Calculations on Ta3Mo5 in Im-3m, #229 with PET-OMat-S (machine-learned potential) yield a shear modulus (VRH average) of 77.14 GPa, a Hill Young's modulus E_H of 208.1 GPa, a C11 of 372.1 GPa, a C12 of 158.6 GPa, a C44 of 61.93 GPa and a VRH Poisson's ratio of 0.349.
Calculations on CaTlO6Br in P312 with GAM yield a shear modulus (VRH average) of 32.86 GPa, a Hill Young's modulus E_H of 86.64 GPa, a C11 of 169.0 GPa, a C12 of 96.79 GPa and a C13 of 36.11 GPa.